I41md NbAs(001) on P213 CoSi(100)
functional: r2SCAN+rVV10
remark: the work of separation and contact potential missed their lab checks
work of separation: 2.18 J m-2
ΔΦ (NbAs relative to CoSi): -0.13 eV

MgNb2O6 (space group Pbcn), W on Nb's site
functional: r2SCAN with HSE06 band edges
remark: further charges may be stable
zero-phonon transition energy for hole capture by the q = 0 defect: 4.14 eV
relaxation energy E$_{rel}$ (hole capture, initial charge 0): 0.97 eV
average phonon energy ⟨ħω⟩ for hole trapping at a defect of charge 0: 82 meV
lower bound on the electron–phonon coupling strength (Huang–Rhys S) for hole capture at defect charge 0: 11.9
classical hole capture barrier (q = 0): 2.58 eV
E$_{em}$ (radiative h⁺ capture, initial charge 0): 3.17 eV

GaCa$_{6}$N$_{5}$ (space group P6$_{3}$/mcm, no. 193), antisite Ga on the N sublattice (Ga$_{\mathrm{N}}$), at (x, y, z) = (0.7, 0, 0.25), Wyckoff 6g
functional: r2SCAN with HSE06 band edges
remark: further charges may be stable
trap level E$_{t}$ − E$_{v}$ (4+/3+): 0.38 eV
trap depth E$_{c}$ − E$_{t}$ (4+/3+): 1.25 eV

a-AlN/1L-MoS$_{2}$ interface
functional: r2SCAN
remark: a learned potential made the glass; this method failed its lab check
insulator mass density ρ: 2.978 g cm⁻³
relative permittivity of the insulating film at optical frequencies: 4.407